First-principles data

1. Ba2In2O5 (C2/m), (001) facet, 17.8-Å-thick slab: HSE06 ionization potential 5.69 eV
2. K2MnF5 (P4/mmm): CHGNet 0.3.0 (machine-learned potential) (remark: not the ground state) elastic constant C11 31.50 GPa, elastic constant C12 4.39 GPa, elastic constant C13 8.65 GPa, elastic constant C33 72.57 GPa, elastic constant C44 -5.95 GPa, highest zone-centre vibration of the computed cell 419.4 cm⁻¹